Simulation summary

At the MS0 level, the (110) surface of HfZrAg [P4/mmm] (6.8 Å film) shows a DOS within ~0.2 eV of EF of 1.426 states/eV per atom.
At the PET-OMAD-S (machine-learned potential) level, CdZnPbGeAs₄ [I4̄, no. 82] shows a Debye temperature from elastic constants of 223.1 K.
At the PET-MAD-S 1.6 (machine-learned potential) level, the (100) surface of CsCuF3 [I4/mcm] (9.7 Å film) shows a γ_surf of 0.3 J/m2.
At the r²SCAN+rVV10 level, the (110) facet of WTiO₄ [Pmc2₁, no. 26] (t_film = 3.6 Å) shows an electron affinity of 4.4 eV.
According to HSE06, a (100) film of MgPtIn (about 14 Å thick, with Ga for the outermost In) has a DOS within ~0.2 eV of EF of 0.188 states/eV per atom.
According to r²SCAN+rVV10, Fr₂PdSe₂ [Immm, no. 71] has a theoretical largest gap near EF of 0.992 eV and a theoretical energy gap between occupied and unoccupied states of 0.992 eV.
According to PET-OMat-S (machine-learned potential), the neutral Au vacancy in Pd₂AuSn [P4/mmm, no. 123] (32-atom supercell, referenced to the pure elements) has an energy of formation of 0.5 eV.
At the r2SCAN level, the (112̄0) facet of ZnMoF₆ [R3̄, no. 148] (t_film = 5.2 Å) shows a net magnetization of 0.2 μB per atom.
At the rMS-RPBEl level, the (112̄0) facet of HfTaSi₂C₄ [P3m1, no. 156] (t_film = 6.5 Å) (remark: doubtful: it includes the strain energy of another functional's geometry) shows a γ_surf of 1.6 J/m2.
According to r2SCAN, W3MoO8 [Cm] has a cell parameter a of 14.51 Å, a b lattice parameter of 2.832 Å and a lattice parameter c of 10.03 Å.
According to HSE12s, the (100) facet of Ba₆CaMg [I4/mmm, no. 139] (t_film = 12.7 Å) has a DOS within ~0.2 eV of EF of 1.296 states/eV per atom.
At the r²SCAN+SOC level, Sn on the Bi site in Sc₄BiS₂ [P2₁/m, no. 11] (substitution level 1/4) (remark: doubtful: it includes the strain energy of another functional's geometry) shows a substitution energy E_sub of -0.1 eV.